We ran PET-OMAD-S (machine-learned potential) on the (111) surface of cubic diamond (carbon) (H-terminated 8.2 Å slab) and found that its γ (relative to bulk and molecular H2) is -0.906 J/m2.

We ran revPBE on the (010) surface of TaWMo2Si8 (Cmm2) (7.9 Å slab) and found that its density of electronic states g(E) within roughly 0.2 eV on either side of the Fermi level is 0.440 states/eV per atom.